zinc-blende SiGe, N substituting for Si (NSi), an ordered alloy, charge 0, spin 1/2, about Td symmetry, nucleus: Ge with 4 Si at 2.40 to 2.43 Å, 4.1 Å from the atom with the most spin, mean of 12 alike by r²SCAN on HSE06 geometries (remark: the isotropic part lacks core polarization) -> ⁷³Ge Fermi contact hyperfine interaction -9.33 MHz, b(⁷³Ge) (hyperfine tensor with A∥ = a + 2b) -0.50 MHz
diamond-cubic Ge (space group Fd-3m), N on a lattice site (NGe), at the measured lattice, charge 0, spin 1/2, about C3v symmetry, nucleus: Ge with 4 Ge at 2.45 to 2.48 Å, 4.21 Å from the atom with the most spin, mean of 3 alike by DD-PBE0 on HSE06 geometries (remark: probably depends on the cell's size; sensitive to the k-mesh; rough, as it's sensitive to the k-mesh; the isotropic part lacks core polarization) -> ⁷³Ge Fermi contact hyperfine interaction -1.35 MHz, b(⁷³Ge) (hyperfine tensor with A∥ = a + 2b) -0.43 MHz